{"formula": "RuSi", "sg": "Pm-3m", "case": "in biaxial tension in (111), equal strains in the plane, free along its normal", "xc": "r²SCAN", "stiffness of the softest long-wavelength acoustic mode at 4% biaxial strain [GPa]": 73.0}